formula, symmetry, case, experiment, functional, result
Cu₂SrSiS₄, I4̄2m, +1.2% biaxial strain parallel to (001), -, SevenNet-0 (machine-learned potential), wavenumber of the lowest-lying optical phonon at the Brillouin zone centre (negative if imaginary) 15.20 1/cm
Cd₂AgCuBa₂S₅, Cm, +2.25% biaxial (001) strain at constant perpendicular cell length, -, MACE-MPA-0+D3(BJ) (machine-learned potential), wavenumber of the lowest-lying optical phonon at the Brillouin zone centre (negative if imaginary) 39.08 1/cm
InAuSSe, I2₁2₁2₁, -, -, SevenNet-0 (machine-learned potential), wavenumber of the lowest-lying optical phonon at the Brillouin zone centre (negative if imaginary) -32.44 1/cm
AlBP₂, R3m, -, -, r2SCAN meta-GGA, wavenumber of the lowest-lying optical phonon at the Brillouin zone centre (negative if imaginary) 145.6 1/cm; direction-averaged lattice contribution to the thermal conductivity at 300 K 62.00 W/m·K; phonon thermal conductivity perpendicular to the c-axis at 300 K 59.94 W/m·K; c-axis phonon thermal conductivity κph at T = 300 K 66.12 W/m·K; mean κ_lat of the monoisotopic crystal at T = 300 K 62.90 W/m·K
In3Ga5P8, P3m1, -, -, r2SCAN meta-GGA, wavenumber of the lowest-lying optical phonon at the Brillouin zone centre (negative if imaginary) 33.10 1/cm; direction-averaged lattice contribution to the thermal conductivity at 300 K 33.70 W/m·K; phonon thermal conductivity perpendicular to the c-axis at 300 K 38.83 W/m·K; c-axis phonon thermal conductivity κph at T = 300 K 23.44 W/m·K; mean κ_lat of the monoisotopic crystal at T = 300 K 34.64 W/m·K
ordered Al₂CS₀.₅Se₀.₅, I4̄, -, -, PET-OMat-S (machine-learned potential), wavenumber of the lowest-lying optical phonon at the Brillouin zone centre (negative if imaginary) 161.8 1/cm
Au3Cu5, Cmmm, at 6 GPa, -, r2SCAN meta-GGA, wavenumber of the lowest-lying optical phonon at the Brillouin zone centre (negative if imaginary) 64.60 1/cm
Ga₅N₂As₃, R3m, external pressure of 3 GPa, -, MACE-MPA-0 (machine-learned potential), wavenumber of the lowest-lying optical phonon at the Brillouin zone centre (negative if imaginary) 40.72 1/cm
NaCsSe, P4/nmm, lattice parameters set to RbNaSe values, -, GAM, wavenumber of the lowest-lying optical phonon at the Brillouin zone centre (negative if imaginary) 52.16 1/cm; one-third of the trace of the high-frequency dielectric tensor 4.067; zero-frequency electronic refractive index (directional average) 2.017; birefringence (ne − no) -0.004
ordered Al₀.₂₅Ga₀.₇₅P₀.₇₅As₀.₂₅, R3m, -, -, r2SCAN meta-GGA, wavenumber of the lowest-lying optical phonon at the Brillouin zone centre (negative if imaginary) 66.97 1/cm
Zn₃Cu₂Pt, P4/mmm, lattice parameters set to PtAu₂Zn₃ values, -, GGA-PBEsol, wavenumber of the lowest-lying optical phonon at the Brillouin zone centre (negative if imaginary) 49.01 1/cm
Zn3SeTe2, I-4m2, -, -, PET-MAD-S 1.6+D3(BJ) (machine-learned potential), wavenumber of the lowest-lying optical phonon at the Brillouin zone centre (negative if imaginary) 57.71 1/cm
SnInZr, Cmcm, -, -, r2SCAN meta-GGA, wavenumber of the lowest-lying optical phonon at the Brillouin zone centre (negative if imaginary) 64.26 1/cm
Ga₂GeSe, I4̄2d, external pressure of 4 GPa, -, GGA-PBEsol, wavenumber of the lowest-lying optical phonon at the Brillouin zone centre (negative if imaginary) 53.90 1/cm
33R-SiC, R3m, +1% biaxial strain in the (11-20) plane, "unstrained SiC (hexagonal (moissanite), P63mc): refractive index 2.65 (single crystal); unstrained SiC (α): electronic permittivity 6.7 (from n squared)", GGA-PBEsol, wavenumber of the lowest-lying optical phonon at the Brillouin zone centre (negative if imaginary) 80.96 1/cm; one-third of the trace of the high-frequency dielectric tensor 7.233; zero-frequency electronic refractive index (directional average) 2.689
ordered Ta₁.₅Nb₁.₅Pt, Pmm2, -, -, GGA-PBEsol, wavenumber of the lowest-lying optical phonon at the Brillouin zone centre (negative if imaginary) 66.57 1/cm